Calculated properties

Pt substituting for Si, plus added H, near the SiO₂/Si(001) interface in structural model 3, 3.4 Å on the silicon side of interface no. 1 / HISS (remark: one site in one model; the passivant doesn't stay bonded at the defect; not checked against measurements) / E(+1/0) − EV, with EV of Si 0.44 eV / E(0/-1) − EV, with EV of Si 0.60 eV